Task: estimate the HSE06 result for the MgLaCuP2(11-20) surface in P3m1, #156 (thickness t = 8.2 Å).
Answer: ionisation energy 4.11 eV

Task: estimate the HSE06+D3(BJ) result for an ultrathin sheet of ordered Sb2Se0.5Te2.5 in P2/m, #10 (1-layer slab).
Answer: ionisation energy 5.16 eV

Task: estimate the HSE06 result for the Cd3Zn2S2Te3(100) surface in Imm2, #44 (thickness t = 8.6 Å).
Answer: ionisation energy 5.62 eV

Q: What does vdW-DF2 give for the ordered Mg0.5Zn0.5O(100) surface in Pmma, #51 (thickness t = 10.6 Å)?
A: The ionisation energy is 5.62 eV.

Q: What does PBEsol give for the (001) surface of KLiCu2Br4 in I222 (4.2 Å film)?
A: The ionisation energy is 5.52 eV.

Task: estimate the AM05 result for an ultrathin sheet of Zr6PS9Te2 (widely separated impurity pair).
Answer: ionisation energy 5.60 eV

Task: estimate the HSE06 result for the CaGeO3 perovskite(100) surface in Pnma, #62 (thickness t = 5.3 Å).
Answer: ionisation energy 6.27 eV

Task: estimate the LDA result for an ultrathin sheet of Mn2GeI6 in P-31m, #162 (number of layers: 2) (remark: not the ground state).
Answer: ionisation energy 5.51 eV